- monoclinic Sn2Ge3S2Se3 in #8, (010) slab, 5.9 Å film: TM VBM depth below vacuum 4.57 eV
- monoclinic Na2ZrSe3 in #12, (010) slab, 12.0 Å film: r²SCAN E_vac − E_CBM 4.62 eV
- orthorhombic PbCdSnTe3 in #44, (100) slab, 8.8 Å film: GGA-PBEsol E_vac − E_CBM 4.45 eV
- orthorhombic Rb2TeSe2 in #36, (110) slab, 19.0 Å film: HSE computed minimum direct energy gap 1.790 eV